First-principles data

GGA-PBEsol predicts that NaZr2Se3 (P-6m2) has an average volume per atom of 21 Å³/atom.
r2SCAN+rVV10 predicts that BaTl2Se (P4/mmm) has an average volume per atom of 33 Å³/atom.